crystal, theory, remark, result
La2Si2O7(001)/AgGaSe2(110), r²SCAN+rVV10, -, ideal work of separation 0.669 J m-2; shortest distance across the interface 1.92 Å; interface dipole barrier -0.299 eV
Ag(111)/Ba3W2O9(11-23), r²SCAN+rVV10, this method failed a lab check: work of separation, ideal work of separation 0.463 J m-2
P4/mmm BaNb4O6(001) on Fm-3m Co(111), r²SCAN+rVV10, -, ideal work of separation 1.74 J m-2; shortest distance across the interface 2.15 Å; work function of BaNb4O6 minus that of Co -1.95 eV
Ag(100)/BaCeO3(010), r²SCAN+rVV10, this method failed a lab check: work of separation, ideal work of separation 0.806 J m-2
Pnma PrScO3(001) on Fm-3m Mg2Sn(110), r²SCAN+rVV10, -, ideal work of separation 1.47 J m-2; shortest distance across the interface 1.93 Å; interface dipole barrier -1.63 eV
P-3m1 Nd2O3(01-11) on I41/amd ZrSiO4(100), r²SCAN+rVV10, -, ideal work of separation 1.44 J m-2; shortest distance across the interface 1.98 Å; interface dipole barrier -1.04 eV
"Pnma Ca3AsN(100) on P42/mnm SnO2(100), fit 3", r²SCAN+rVV10, -, ideal work of separation 1.30 J m-2; shortest distance across the interface 2.37 Å; interface dipole barrier -3.65 eV
Mg2Ge(111)/AgCu2PS4(110), r²SCAN+rVV10, -, ideal work of separation 0.744 J m-2; shortest distance across the interface 2.41 Å; interface dipole barrier -0.791 eV